Calculated properties

formula  space group  theory  result
NbAu8Al2  C2/m  r2SCAN meta-GGA  mean Nb Bader volume 14.6 Å³; mean Au Bader volume 19.9 Å³; mean Al Bader volume 7.3 Å³
Cs2NaSb  P63/mmc  r²SCAN+rVV10  mean net atomic charge of Cs from Bader analysis 0.62 e; mean net atomic charge of Na from Bader analysis 0.75 e; mean net atomic charge of Sb from Bader analysis -2.00 e
BaPd2Pt  R-3m  r2SCAN meta-GGA  interband part of Im ε(ω) at a photon energy of 3 eV 14; interband part of Im ε(ω) at a photon energy of 5 eV 6.3
V12MnSi3  Pmmm  r2SCAN meta-GGA  mean net atomic charge of V from Bader analysis 0.47 e; mean net atomic charge of Mn from Bader analysis -1.14 e; mean net atomic charge of Si from Bader analysis -1.48 e